BaCaLaNbO6 (space group I-4, no. 82) by DFT (PBEsol) (remark: doubtful: the cell and its end members may not have kept one structure) -> energy of mixing from Ba2LaNbO6 and Ca2LaNbO6 in the I4/m structure -10.88 meV/atom